Computed values

With PBEsol, we obtain for Ni2Co3RuSi4 (space group Fmm2, No. 42) a N(E) within ~0.4 eV of EF of 0.681 states/eV per atom and a ΔE relative to the P2/m configuration of 4.073 meV atom⁻¹.

With PBEsol, we obtain for Ta6O (space group C2/m) a N(E) within ~0.4 eV of EF of 0.654 states/eV per atom.

Calculations on VAg8 (space group I4/mmm, No. 139) (ISPIN = 1) with LDA yield a N(E) within ~0.4 eV of EF of 0.947 states/eV per atom.

With AM05, we obtain for YRu4Si6 (space group I-42m, No. 121) ([110] axis strained by -4.5%, remaining dimensions unchanged) a N(E) within ~0.4 eV of EF of 0.338 states/eV per atom.

Calculations on RaSr2Hg6As6 (space group P-31m, No. 162) (in the RaSr2Cd6As6 lattice) with SCAN yield a N(E) within ~0.4 eV of EF of 0.086 states/eV per atom.

Calculations on PdGe4 (space group P3121) with LDA (remark: doubtful: the average over energy may be far from the value at the Fermi level itself, and can even change the other way) yield a N(E) within ~0.4 eV of EF of 0.346 states/eV per atom.

Calculations on Nb3WFe2 (space group P4/mmm, No. 123) (collinear AFM, moments changing sign from one (100) plane to the next) with vdW-DF-cx yield a N(E) within ~0.4 eV of EF of 0.954 states/eV per atom and a largest on-site spin moment of 1.135 μ_B.

With LDA, we obtain for Sc4ZrS (space group C2/c) (at 1 GPa) a N(E) within ~0.4 eV of EF of 1.086 states/eV per atom.

Calculations on PtMn (space group P4/mmm) (+2% biaxial strain in the (100) plane) with HSE03 (remark: doubtful: the run may have ended in a false, metastable or unconverged electronic or spin state) yield a N(E) within ~0.4 eV of EF of 0.293 states/eV per atom.

With optB88-vdW, we obtain for TaRh (space group Pmma, No. 51) a N(E) within ~0.4 eV of EF of 0.826 states/eV per atom.

With optB88-vdW, we obtain for NiAg (space group Pmma, No. 51) (collinear AFM, moments changing sign from one (100) plane to the next) a N(E) within ~0.4 eV of EF of 1.654 states/eV per atom and a largest on-site spin moment of 0.000 μ_B.

Calculations on TaMo6Cr (space group Cm, No. 8) with r2SCAN yield a N(E) within ~0.4 eV of EF of 0.538 states/eV per atom and a ΔE relative to the Cmmm configuration of -5.872 meV atom⁻¹.